Relaxed structures from a DFT study of interstitial H near the interface of SiO2 on GaN(1-100)

They can include metastable forms and reference structures, such as a clean host or a free molecule. Learned potentials proposed many of the starting structures, and made any amorphous part.

A periodic cell (Ga160H9N160O140Si70, charge -1), relaxed in HSE06:
539
Lattice="12.7344 10.3688 0 -12.7344 10.3688 0 -0.7418 0.9081 25.2844" pbc="T T T"
N -1.839 4.703 0.422
N -1.84 15.07 0.418
Ga -1.828 2.729 0.601
N 4.574 4.837 0.637
Ga 1.393 8.044 0.617
N -1.884 9.888 0.65
N -11.271 10.036 0.605
N 1.463 10.036 0.607
Ga -1.829 13.094 0.599
N 4.574 15.204 0.632
Ga 1.393 18.414 0.608
Ga 1.405 2.796 0.696
N -5.022 4.608 0.7
N 1.397 4.747 0.68
Ga -1.799 7.933 0.664
Ga -5 8.017 0.694
Ga 7.74 8.016 0.696
N 10.852 9.888 0.65
Ga 1.405 13.16 0.695
N -5.019 14.977 0.699
N 1.396 15.113 0.675
Ga -1.801 18.302 0.657
Ga -8.185 8.055 0.807
Ga 4.548 8.054 0.817
N -8.114 10.011 0.83
N 4.623 10.01 0.831
Ga -8.142 13.248 0.811
Ga 4.594 13.245 0.808
N -5.038 9.987 0.906
N 7.698 9.986 0.906
Ga -5.003 13.064 0.944
Ga 7.732 13.064 0.944
Ga -0.215 0.238 1.503
Ga -3.397 5.362 1.548
Ga -0.249 5.426 1.486
Ga -0.216 10.604 1.506
Ga -3.396 15.729 1.548
Ga -0.251 15.79 1.475
N -0.223 2.187 1.578
Ga 2.967 5.481 1.609
N -3.399 7.31 1.619
N -0.183 7.378 1.598
N -0.224 12.556 1.575
Ga 2.968 15.846 1.599
N -3.39 17.678 1.626
N -0.183 17.743 1.588
Ga -6.564 5.423 1.656
Ga 6.172 5.424 1.656
N -6.577 7.367 1.685
N 2.918 7.422 1.683
N 6.165 7.367 1.681
Ga -3.388 10.579 1.727
Ga 2.988 10.647 1.699
Ga 9.346 10.579 1.726
Ga -9.748 10.65 1.697
N -3.331 12.524 1.726
N 9.404 12.523 1.725
N -9.752 12.601 1.689
N 2.984 12.6 1.686
N 2.919 17.788 1.672
Ga -6.588 10.634 1.84
Ga 6.147 10.634 1.841
N -6.621 12.573 1.834
N 6.114 12.574 1.835
N -0.231 15.154 3.35
Ga -0.222 2.823 3.422
N -3.389 4.77 3.414
N -0.227 4.784 3.356
N 2.97 4.809 3.442
Ga -0.193 8.003 3.446
N -0.209 9.971 3.374
Ga -0.225 13.19 3.418
N -3.385 15.14 3.417
N 2.973 15.178 3.435
Ga -0.201 18.37 3.426
N -0.206 20.334 3.375
Ga -3.362 2.818 3.522
Ga 2.965 2.854 3.511
Ga -9.793 8.019 3.503
Ga -6.577 7.995 3.525
Ga -3.39 7.968 3.46
Ga 2.932 8.021 3.525
Ga 6.164 7.997 3.52
Ga 9.352 7.966 3.467
N -3.385 9.928 3.524
N 9.352 9.925 3.524
N -9.769 9.975 3.499
N 2.969 9.982 3.499
Ga -3.363 13.187 3.523
Ga 2.969 13.221 3.507
N -6.578 15.166 3.491
N 6.153 15.167 3.494
N -6.586 9.944 3.609
N 6.15 9.947 3.61
Ga -6.585 13.217 3.61
Ga 6.15 13.217 3.611
Ga -1.791 5.415 4.348
Ga -1.789 15.784 4.348
Ga 1.352 15.791 4.343
N -1.773 2.17 4.405
N 1.357 2.195 4.378
Ga -4.965 5.418 4.392
Ga 1.353 5.443 4.36
Ga 4.55 5.439 4.404
N -8.196 7.384 4.423
N -4.976 7.363 4.417
N -1.793 7.363 4.367
N 1.355 7.39 4.445
N 4.554 7.382 4.406
N 7.768 7.363 4.418
Ga -11.381 10.611 4.373
Ga -1.77 10.585 4.388
Ga 1.353 10.621 4.369
Ga 10.963 10.584 4.381
N -1.774 12.547 4.41
N -4.96 12.553 4.447
N 1.357 12.583 4.373
N 7.777 12.553 4.447
Ga -4.965 15.787 4.393
Ga 4.548 15.807 4.404
N -1.775 17.734 4.387
N 1.356 17.743 4.412
Ga -8.195 10.609 4.458
Ga -4.964 10.592 4.456
Ga 4.538 10.61 4.466
Ga 7.77 10.592 4.456
N -8.197 12.561 4.453
N 4.539 12.568 4.458
Ga -1.798 2.813 6.234
Ga 1.363 2.823 6.218
N -4.975 4.78 6.23
N -1.814 4.756 6.188
N 1.364 4.767 6.192
N 4.576 4.768 6.229
Ga -1.799 7.99 6.217
N -11.366 9.964 6.212
N -1.785 9.955 6.224
N 1.366 10.003 6.19
N 10.951 9.956 6.221
Ga -1.793 13.194 6.239
Ga 1.363 13.197 6.22
N -4.969 15.149 6.231
N -1.798 15.153 6.198
N 1.364 15.158 6.192
N 4.56 15.162 6.239
Ga -1.776 18.371 6.234
Ga -8.19 8.012 6.268
Ga -4.982 8.006 6.259
Ga 4.565 8 6.255
Ga 7.765 8.006 6.259
N -8.189 9.962 6.273
N -4.976 9.959 6.275
N 4.546 9.96 6.276
N 7.761 9.959 6.275
Ga -8.177 13.194 6.272
Ga -4.967 13.195 6.273
Ga 4.553 13.206 6.277
Ga 7.768 13.195 6.273
Ga 1.371 18.378 6.25
Ga 1.369 8.026 6.356
Ga -0.23 5.398 7.137
Ga 2.964 5.404 7.13
N -0.277 7.309 7.147
N -9.783 12.551 7.145
N 2.952 12.569 7.146
Ga -6.57 15.792 7.15
Ga -0.216 15.787 7.148
Ga 2.951 15.793 7.139
N -0.216 2.178 7.154
Ga -3.376 5.418 7.151
N 3.026 7.318 7.154
N -6.591 7.375 7.165
N -3.388 7.368 7.152
N 6.168 7.373 7.163
Ga -9.787 10.6 7.162
Ga -6.583 10.6 7.163
Ga -3.367 10.599 7.16
Ga -0.202 10.6 7.17
Ga 2.941 10.603 7.175
Ga 6.148 10.601 7.165
Ga 9.363 10.598 7.159
N -6.569 12.555 7.165
N -3.378 12.559 7.183
N -0.217 12.566 7.154
N 6.164 12.563 7.164
N 9.355 12.552 7.184
Ga -3.378 15.787 7.152
Ga 6.167 15.794 7.15
N -3.363 17.739 7.155
N -0.198 17.741 7.201
N 2.951 17.747 7.2
Ga -0.206 20.964 7.157
H 1.371 8.64 8.158
Ga -0.22 2.827 8.981
N -3.369 4.785 8.995
N -0.213 4.774 8.989
N 2.95 4.775 8.97
Ga -6.582 8.009 9.005
Ga -3.333 8.015 8.984
Ga 6.12 8.015 9.004
Ga -0.069 8.056 8.992
Ga 2.855 8.057 9.004
N -9.779 9.959 8.989
N -6.593 9.959 8.983
N -3.393 9.974 8.991
N -0.254 10.031 9.02
N 3.001 10.028 9.02
N 6.158 9.969 8.986
N 9.359 9.965 8.989
Ga -9.776 13.197 8.968
Ga -6.576 13.211 8.992
Ga -3.4 13.208 9.021
Ga -0.229 13.196 8.985
Ga 2.965 13.197 8.972
Ga 6.175 13.213 8.992
Ga 9.352 13.205 9.021
N -6.573 15.163 8.991
N -3.388 15.158 8.995
N -0.223 15.16 8.991
N 2.958 15.161 8.972
N 6.179 15.167 8.991
Ga -3.369 18.379 8.987
N -0.204 20.323 8.988
Ga -0.181 18.375 9.055
Ga 2.958 18.384 9.056
N -1.797 2.191 9.939
N 1.37 2.161 9.862
Ga -4.953 5.409 9.931
Ga -1.783 5.435 9.938
Ga 1.372 5.439 9.928
Ga 4.539 5.462 9.864
N -4.956 7.361 9.856
N -1.739 7.385 9.927
N 7.756 7.361 9.857
Ga -11.356 10.57 9.933
Ga -8.185 10.587 9.905
Ga -5.002 10.622 9.871
Ga -1.813 10.629 9.923
Ga 1.377 10.581 9.927
Ga 4.573 10.609 9.921
Ga 7.745 10.622 9.872
Ga 10.949 10.602 9.907
N -8.17 12.545 9.864
N -5.001 12.581 9.949
N -1.817 12.592 9.95
N 1.369 12.557 9.864
N 4.582 12.574 9.873
N 7.75 12.581 9.95
Ga -4.976 15.779 9.93
Ga -1.808 15.775 9.949
Ga 1.371 15.815 9.906
Ga 4.563 15.804 9.873
N -1.783 17.73 9.948
N -8.18 7.386 9.976
N 4.521 7.407 9.958
N 1.401 17.762 10.077
N 1.417 7.343 10.188
Ga 1.376 2.851 11.641
Ga -4.951 8.036 11.639
Ga 7.766 8.036 11.64
Ga 1.377 13.239 11.637
N 1.358 4.796 11.735
N 4.555 4.805 11.669
Ga -1.759 8.007 11.749
N 10.95 9.947 11.722
N -8.203 9.953 11.724
N -5.015 9.981 11.671
N -1.795 9.96 11.735
N 4.542 9.963 11.738
N 7.725 9.981 11.673
Ga -8.185 13.218 11.658
Ga 4.559 13.22 11.669
N 1.362 15.204 11.719
N 4.565 15.177 11.68
Ga -1.789 2.851 11.77
N -4.941 4.777 11.794
N -1.824 4.798 11.795
Ga -8.154 8.02 11.839
Ga 4.562 8.023 11.821
N -11.349 9.925 11.758
N 1.385 9.929 11.762
Ga -5.024 13.204 11.808
Ga -1.799 13.222 11.783
Ga 7.72 13.204 11.81
N -4.952 15.147 11.793
N -1.832 15.171 11.808
Ga -1.779 18.369 11.768
Ga 1.413 7.998 12.033
Ga 1.411 18.376 12.01
N -9.779 12.585 12.519
N 2.953 12.599 12.517
N -0.167 2.135 12.615
N -6.479 7.334 12.602
N 6.244 7.336 12.605
N -3.403 7.427 12.642
Ga -3.412 10.583 12.596
Ga 9.328 10.581 12.587
N -3.403 12.519 12.643
N -0.165 12.518 12.613
N 9.343 12.515 12.635
Ga -6.597 15.748 12.641
Ga 6.154 15.747 12.646
N -3.417 17.792 12.643
Ga -0.212 5.366 12.75
Ga 2.978 5.408 12.653
Ga -6.601 10.544 12.659
Ga -0.201 10.541 12.687
Ga 6.137 10.544 12.67
Ga -9.772 10.608 12.713
Ga 2.959 10.612 12.711
N -6.646 12.508 12.718
N 6.099 12.511 12.725
Ga -0.214 15.736 12.747
Ga 2.986 15.778 12.653
Ga -0.204 20.907 12.689
Ga -3.383 5.447 12.802
Ga -3.4 15.812 12.807
N -0.251 7.319 12.923
N -0.242 17.69 12.904
N 3.111 7.363 13.119
N 3.105 17.736 13.102
H -3.381 12.792 13.625
H 9.373 12.787 13.617
Si 0.04 2.756 14.24
O 2.898 4.44 14.155
Si -6.358 7.966 14.245
Si 6.376 7.965 14.248
Si -3.517 8.182 14.246
O -6.641 9.534 14.181
O 6.111 9.536 14.193
O -3.587 9.774 14.19
O 9.17 9.773 14.184
H -9.854 10.269 14.194
H 2.887 10.292 14.198
Si 0.041 13.132 14.239
Si -9.835 13.225 14.157
Si 2.897 13.23 14.157
O -6.75 14.775 14.17
O 2.886 14.815 14.154
O 5.99 14.779 14.177
Si -3.516 18.549 14.246
O -0.196 4.332 14.251
O -0.238 9.615 14.268
Si -6.98 13.207 14.319
Si 5.759 13.211 14.325
O -0.185 14.711 14.25
O -0.229 19.979 14.265
Si -0.595 8.077 14.512
Si -0.587 18.443 14.506
O -3.281 5.049 14.587
O -3.288 15.412 14.59
O 1.511 2.3 14.778
O -8.458 12.714 14.816
O 1.51 12.672 14.78
O 4.276 12.726 14.816
O -7.52 7.079 14.937
Si 3.645 7.476 14.88
O -4.905 7.599 14.88
O 7.833 7.6 14.882
O -2.138 7.763 14.948
Si 3.64 17.851 14.876
O -2.13 18.119 14.93
O 5.223 7.078 14.953
O -1.074 1.924 15.061
O -1.079 12.306 15.057
O -6.061 12.537 15.432
O 6.667 12.537 15.443
O -9.04 8.913 15.68
O 3.697 8.909 15.684
O 2.86 6.448 15.845
O 0.153 7.392 15.762
O 2.854 16.822 15.837
O 0.157 17.756 15.757
Si -3.379 4.727 16.156
Si -3.385 15.096 16.16
O -4.84 4.159 16.518
O -4.843 14.525 16.524
Si -1.37 2.311 16.594
O -2.362 3.549 16.584
Si -1.372 12.683 16.593
O -2.362 13.924 16.593
Si -5.477 13.092 16.824
Si 7.264 13.096 16.828
O -4.501 11.874 17.161
O 8.241 11.877 17.158
O 0.022 2.743 17.274
O -3.117 5.881 17.256
Si -8.834 9.162 17.283
Si 3.901 9.16 17.285
O 0.021 13.111 17.272
O -3.126 16.256 17.253
Si 0.097 7.592 17.377
O -1.967 11.422 17.401
O 10.772 11.421 17.41
Si 0.098 17.958 17.373
Si 2.787 6.419 17.472
Si 2.788 16.788 17.465
O 0.404 9.166 17.588
O -9.936 10.292 17.646
O 2.8 10.292 17.648
O 0.404 19.531 17.583
O 1.247 6.592 17.929
O 1.248 16.959 17.925
O -9.103 7.709 17.961
O 3.63 7.71 17.968
O -7.449 9.629 18.006
O 5.285 9.628 18.01
O -6.461 13.343 18.063
O 6.291 13.349 18.074
O 3.418 15.469 18.147
O 3.416 5.101 18.158
O -1.248 7.295 18.198
Si -3.374 11.467 18.196
Si 9.362 11.47 18.2
O -1.248 17.659 18.191
Si -11.29 9.991 18.48
Si 1.447 9.993 18.482
Si -2.615 6.553 18.628
Si -2.617 16.923 18.625
Si 0.434 2.511 18.814
O -3.701 10.044 18.8
O 9.031 10.049 18.806
Si 0.435 12.882 18.811
O 1.649 3.466 19.125
O -3.791 7.532 19.136
O -11.917 11.34 19.054
O 0.821 11.344 19.055
O 1.65 13.838 19.118
O -3.788 17.906 19.137
Si 3.101 4.042 19.349
O -3.309 12.619 19.332
O 9.424 12.624 19.333
Si 3.103 14.412 19.34
O -8.583 13.2 19.41
O 4.156 13.203 19.401
Si -6.999 12.947 19.521
Si 5.739 12.947 19.525
Si -7.103 9.864 19.599
Si 5.63 9.863 19.602
O 1.848 9.021 19.683
O 1.848 19.385 19.678
O -0.773 2.94 19.775
Si -4.175 8.921 19.838
Si 8.558 8.924 19.841
O -6.692 11.405 19.83
O 6.04 11.404 19.833
O -0.772 13.311 19.772
O -2.303 5.623 19.941
O -2.305 15.991 19.937
O -5.789 9.005 20.044
O 6.944 9.004 20.048
Si -2.133 2.407 20.435
Si -2.13 12.773 20.432
O -8.418 9.586 20.523
O 4.317 9.583 20.529
O -6.335 13.799 20.734
O 6.397 13.797 20.743
O 3.113 4.708 20.81
Si -9.811 8.798 20.841
Si 2.923 8.796 20.845
O 3.116 15.081 20.8
O 3.33 7.258 20.93
O 3.334 17.63 20.931
O -1.837 11.292 20.967
O 10.891 11.294 20.97
O -4.568 5.338 21.16
O 5.477 5.822 21.227
O -3.306 9.115 21.207
O 9.426 9.115 21.211
O -4.569 15.707 21.16
O 5.48 16.192 21.228
Si -2.968 5.095 21.329
Si -2.969 15.462 21.326
O -2.637 3.515 21.486
Si 3.881 5.902 21.536
O -2.637 13.882 21.482
Si -6.041 15.164 21.544
Si 6.695 15.164 21.546
Si 3.883 16.271 21.532
O -0.674 8.998 21.783
Si -2.018 9.921 21.797
O -0.674 19.372 21.779
Si -2.021 20.291 21.799
O -10.673 9.175 22.142
O 2.061 9.167 22.148
O -2.389 5.772 22.715
O -2.387 16.139 22.711
Si 0.584 9.3 22.799
Si 0.584 19.674 22.793
O 3.486 5.8 23.112
O -12.42 10.888 23.122
O 0.314 10.884 23.125
O 3.486 16.165 23.108
O -6.03 15.05 23.166
O 6.709 15.052 23.168
O -2.213 10.426 23.311
O 10.523 10.426 23.314
O -4.525 11.044 23.833
O 8.212 11.047 23.833
O -7.309 11.078 23.894
O 5.428 11.074 23.894
O -10.106 11.268 23.854
O 2.629 11.264 23.855
O -4.462 6.607 23.956
O -4.462 16.97 23.951
Si -2.856 6.466 24.114
O -7.104 6.813 24.132
O 5.631 6.815 24.135
Si -2.858 16.832 24.11
O 0.555 8.441 24.159
O 0.556 18.812 24.152
Si -5.832 5.854 24.257
Si -2.992 11.401 24.295
Si 9.744 11.404 24.295
Si -11.638 11.664 24.272
Si 1.097 11.66 24.274
Si -5.833 16.221 24.256
O -2.644 2.596 24.374
O 0.789 2.856 24.376
Si 4.041 6.622 24.378
O -2.294 7.923 24.382
O -2.648 12.963 24.371
O 0.789 13.222 24.375
Si 4.041 16.988 24.373
O -2.295 18.289 24.377
O -9.253 8.097 24.524
O 3.482 8.1 24.531
H -5.712 8.737 24.463
H 7.049 8.733 24.465
Si -8.705 11.674 24.51
Si 4.031 11.669 24.51
Si -5.875 11.54 24.551
Si 6.86 11.539 24.551
O -8.66 13.266 24.554
O 4.077 13.262 24.551
O -5.784 13.111 24.664
O 6.949 13.111 24.665
H 0.686 5.992 25
H 0.686 16.355 24.995
